DFT results

BaK2Se4Zn2 [C2/m] / r2SCAN+rVV10 shifted to the HSE06 gap / calculated E_onset − E_g 0.31 eV / energy at which direct absorption first reaches 10 per micrometre 3.77 eV / direct-transition absorption coefficient α(589 nm) 0.00 per μm / ideal solar conversion efficiency of a 0.5 micron thick PV cell without phonon-assisted absorption 6.4 %
Cs2NbSSe2 [C2/m] / r2SCAN+rVV10 shifted to the HSE06 gap / calculated E_onset − E_g 0.26 eV / energy at which direct absorption first reaches 10 per micrometre 3.44 eV / direct-transition absorption coefficient α(589 nm) 1.3 per μm / ideal solar conversion efficiency of a 0.5 micron thick PV cell without phonon-assisted absorption 13.1 %
CaCuS2TeY [Cmcm] / r2SCAN shifted to the HSE06 gap / calculated E_onset − E_g 1.23 eV / energy at which direct absorption first reaches 10 per micrometre 3.11 eV / direct-transition absorption coefficient α(589 nm) 0.40 per μm / ideal solar conversion efficiency of a 0.5 micron thick PV cell without phonon-assisted absorption 11.9 %
Na3Ba2NpSe6 [C2/m] / r2SCAN+rVV10 shifted to the HSE06 gap / calculated E_onset − E_g 0.20 eV / energy at which direct absorption first reaches 10 per micrometre 1.69 eV / direct-transition absorption coefficient α(589 nm) 9.4 per μm / ideal solar conversion efficiency of a 0.5 micron thick PV cell without phonon-assisted absorption 26.1 %
Cl8PbPuTl2 [P2/m] / r2SCAN+rVV10 shifted to the HSE06 gap / calculated E_onset − E_g 0.07 eV / energy at which direct absorption first reaches 10 per micrometre 5.04 eV / direct-transition absorption coefficient α(589 nm) 1.2 per μm / ideal solar conversion efficiency of a 0.5 micron thick PV cell without phonon-assisted absorption 25.5 %
In3AsS3 [Cm] / r2SCAN+rVV10 shifted to the HSE06 gap / calculated E_onset − E_g 0.22 eV / energy at which direct absorption first reaches 10 per micrometre 2.98 eV / direct-transition absorption coefficient α(589 nm) 2.8 per μm / ideal solar conversion efficiency of a 0.5 micron thick PV cell without phonon-assisted absorption 25.0 %
Tl2UGeS4 [P2/m] / r2SCAN+rVV10 shifted to the HSE06 gap / calculated E_onset − E_g 0.78 eV / energy at which direct absorption first reaches 10 per micrometre 2.62 eV / direct-transition absorption coefficient α(589 nm) 0.28 per μm / ideal solar conversion efficiency of a 0.5 micron thick PV cell without phonon-assisted absorption 11.7 %
SrInAs [P3m1] / r2SCAN+rVV10 shifted to the HSE06 gap / calculated E_onset − E_g 0.12 eV / energy at which direct absorption first reaches 10 per micrometre 1.68 eV / direct-transition absorption coefficient α(589 nm) 17 per μm / ideal solar conversion efficiency of a 0.5 micron thick PV cell without phonon-assisted absorption 18.0 %
MnN [P-1] / r2SCAN shifted to the HSE06 gap / calculated E_onset − E_g 0.27 eV / energy at which direct absorption first reaches 10 per micrometre 2.07 eV / direct-transition absorption coefficient α(589 nm) 13 per μm / ideal solar conversion efficiency of a 0.5 micron thick PV cell without phonon-assisted absorption 20.7 %
S4Sb2Sr [Cmcm] / r2SCAN+rVV10 shifted to the HSE06 gap / calculated E_onset − E_g 0.27 eV / energy at which direct absorption first reaches 10 per micrometre 1.66 eV / direct-transition absorption coefficient α(589 nm) 32 per μm / ideal solar conversion efficiency of a 0.5 micron thick PV cell without phonon-assisted absorption 19.9 %
Mo3(PO4)4 [P21/c] / r2SCAN+U shifted to the HSE06 gap / calculated E_onset − E_g 0.03 eV / energy at which direct absorption first reaches 10 per micrometre 3.72 eV / direct-transition absorption coefficient α(589 nm) 3.4 per μm / ideal solar conversion efficiency of a 0.5 micron thick PV cell without phonon-assisted absorption 24.3 %
TeSe [Fddd] / r2SCAN+rVV10 shifted to the HSE06 gap / calculated E_onset − E_g 0.22 eV / energy at which direct absorption first reaches 10 per micrometre 2.02 eV / direct-transition absorption coefficient α(589 nm) 12 per μm / ideal solar conversion efficiency of a 0.5 micron thick PV cell without phonon-assisted absorption 26.1 %
Bi2Ca2Eu [P-3m1] / r2SCAN+rVV10 shifted to the HSE06 gap / calculated E_onset − E_g 0.03 eV / energy at which direct absorption first reaches 10 per micrometre 2.91 eV / direct-transition absorption coefficient α(589 nm) 7.4 per μm / ideal solar conversion efficiency of a 0.5 micron thick PV cell without phonon-assisted absorption 32.0 %
CeS4SbTl2 [Imma] / r2SCAN+rVV10 shifted to the HSE06 gap / calculated E_onset − E_g 0.00 eV / energy at which direct absorption first reaches 10 per micrometre 0.90 eV / direct-transition absorption coefficient α(589 nm) 5.0 per μm / ideal solar conversion efficiency of a 0.5 micron thick PV cell without phonon-assisted absorption 24.1 %
Cl2Te2U [C2/m] / r2SCAN+rVV10 shifted to the HSE06 gap / calculated E_onset − E_g 0.30 eV / energy at which direct absorption first reaches 10 per micrometre 1.18 eV / direct-transition absorption coefficient α(589 nm) 22 per μm / ideal solar conversion efficiency of a 0.5 micron thick PV cell without phonon-assisted absorption 13.4 %
CaSc2Te4 [Cmcm] / r2SCAN+rVV10 shifted to the HSE06 gap / calculated E_onset − E_g 0.76 eV / energy at which direct absorption first reaches 10 per micrometre 2.16 eV / direct-transition absorption coefficient α(589 nm) 7.9 per μm / ideal solar conversion efficiency of a 0.5 micron thick PV cell without phonon-assisted absorption 10.5 %